Simulation summary

thermal ALD cycle [RuCl2(CO)3]2/purge/N2O/purge for Ru growth on Ru(0001), doses: 10 Pa for 2 s then 100 Pa for 10 s, with 5 s purges; a mean-field microkinetic model on r2SCAN+rVV10//rev-vdW-DF2 (worse than guessing on published processes) (remark: this model missed its lab check; the model has no sink for the precursor's carbon, so any that stays limits growth; no growth of Ru, with solid RuO2 favoured; that may be false, as this functional puts deposition too far uphill; the outcome rests on a by-product's vapour pressure, which is very unsure); net Ru growth per cycle (400 °C): 0.00 atoms/nm²